Calculated properties

| crystal | space group | functional | oxygen K-edge XANES linear dichroic signal [Mb] | BSE core-exciton binding energy of the first O K-edge peak [eV] |
|---|---|---|---|---|
| B2NOF7 | P1 | BSE on r2SCAN | 15.35 | 8.3 |
| S12CO2 | C2/m | BSE on r2SCAN | 9.31 | 2.8 |
| Ga3OCl5 | P-1 | BSE on r2SCAN | 5.84 | 1.1 |
| OF7P | Pm | BSE on r2SCAN | 24.10 | 9.3 |
| BiNOF6 | R3 | BSE on r2SCAN | 15.78 | 8.2 |
| Cu2SiC2O2F6 | P-3 | BSE on r2SCAN | 10.76 | 7.0 |
| Cu(CO2)(BF4) | C2 | BSE on r2SCAN | 8.89 | 5.0 |
| NOBF4 | Pnma | BSE on r2SCAN | 12.94 | 7.6 |
| Bi4(O2)F10 | P-1 | BSE on r2SCAN | 16.36 | 3.8 |
| CsW2NO2F14 | P-1 | BSE on r2SCAN | 11.41 | 8.0 |
| NOF6B | C2 | BSE on r2SCAN | 14.96 | 7.3 |
| SbNOF6 | P-1 | BSE on r2SCAN | 15.33 | 7.8 |